First-principles data

[r2SCAN] tetragonal Zn₃Co₄Ta [I4/mmm]: states at Fermi level with spin-orbit coupling = 0.37 per eV per atom, cohesive energy with spin-orbit coupling = 3.88 eV/atom
[r2SCAN+rVV10] tetragonal Au₃AgBa₂Sb₄ [P4̄m2]: volume = 26 Å³/atom
[r2SCAN+rVV10] monoclinic Ge₂TeS₂ [Cc]: electrons per atom (filled shells, Ge 4s) = 1.5, band centre from the valence band top (filled shells, Ge 4s) = -7.93 eV, electrons per atom (filled shells, Ge 4p) = 2.1, electrons per atom (filled shells, Te 5s) = 1.8, band centre from the valence band top (filled shells, Te 5s) = -10.59 eV, electrons per atom (filled shells, Te 5p) = 4.1
[r2SCAN] ScCoSn [P4/nmm]: resistivity times mean free path along worst axis = 43.2 ×10⁻¹⁶ Ω m²
[r2SCAN+rVV10] monoclinic CsRbSe₂H₂ [Pm]: distance to the next valence band = 0.00 eV
[r2SCAN] tetragonal Al₂Ir₃Hf [P4/mmm] (remark: metallic, and in good metals electrons carry most of the heat): bulk over shear modulus = 1.99, longitudinal sound speed = 5.15 km/s, transverse sound speed = 2.82 km/s, mean sound speed = 3.15 km/s, Debye temperature = 383 K, minimum lattice thermal conductivity = 1.0 W/(m K)
[r2SCAN] orthorhombic InPt₃Sb₂ [Cmcm]: states at the Fermi level = 0.37 per eV per atom
[r2SCAN] monoclinic Co₂Te₅ [C2/c]: volume = 23 Å³/atom